Simulation summary

Q: What does revPBE give for PtAuCu2Zn4 (Pmmm)?
A: The N(E) within ~0.2 eV of EF is 0.267 states/eV per atom.

Q: What does DFT-r2SCAN give for Ag2CuTi (P4/mmm) (pressurized to 16 GPa)?
A: The N(E) within ~0.2 eV of EF is 0.950 states/eV per atom, the spin polarisation of the electronic states near the Fermi level is 46.79 % and the largest local spin magnetic moment μ_spin is 1.276 μB.

Task: estimate the DFT-PBEsol result for Mn6GaSn (P-6m2).
Answer: N(E) within ~0.2 eV of EF 1.415 states/eV per atom, spin polarisation of the electronic states near the Fermi level 46.87 % and largest local spin magnetic moment μ_spin 1.437 μB

Task: estimate the DFT-r2SCAN result for Ta2NbWMo2 (Cmm2) (under biaxial strain of +1% in the (100) plane).
Answer: N(E) within ~0.2 eV of EF 0.691 states/eV per atom, total energy per atom referenced to zero strain 4.285 meV atom⁻¹ and average in-plane stress (tensile positive) 3.934 GPa

Task: estimate the optB86b-vdW result for KScNb2O6 (P4/mmm).
Answer: N(E) within ~0.2 eV of EF 0.509 states/eV per atom

Q: What does vdW-DF give for Ti2Ta2NbCo5 (P4/mmm) (-3% biaxial strain in the (110) plane)?
A: The N(E) within ~0.2 eV of EF is 1.342 states/eV per atom and the average in-plane stress (tensile positive) is -6.063 GPa.

Q: What does DFT-PBE give for Ti2Sn (P63/mmc) (at 10 GPa) (remark: doubtful)?
A: The N(E) within ~0.2 eV of EF is 0.491 states/eV per atom.

Task: estimate the SCAN result for Ta4VN5 (P-6m2) (under biaxial strain of -0.8% in the (0001) plane).
Answer: N(E) within ~0.2 eV of EF 0.047 states/eV per atom, total energy per atom referenced to zero strain 3.729 meV atom⁻¹ and average in-plane stress (tensile positive) -6.799 GPa

Q: What does r2SCAN+rVV10 give for TaNbCN (P3m1) (+2.4% biaxial strain in the (0001) plane, other dimensions held)?
A: The N(E) within ~0.2 eV of EF is 0.595 states/eV per atom.

Task: estimate the DFT-r2SCAN result for sulphur (C2/m).
Answer: N(E) within ~0.2 eV of EF 0.354 states/eV per atom and average vF 4.972 10⁵ m/s

Task: estimate the DFT-PBEsol result for aluminium phosphide (P-6m2).
Answer: N(E) within ~0.2 eV of EF 0.307 states/eV per atom, average vF 11.54 10⁵ m/s and energy relative to wurtzite 403.0 meV atom⁻¹

Task: estimate the DFT-PBEsol result for Al3Sn (P63/mmc).
Answer: N(E) within ~0.2 eV of EF 0.512 states/eV per atom